At the LDA level, C7H6N2 in P2_1, No. 4 shows an average electron effective mass of 3.14 m_e.

According to r2SCAN, Rh6FeTa in P4/mmm, No. 123 has a V/N of 14 Å³ per atom.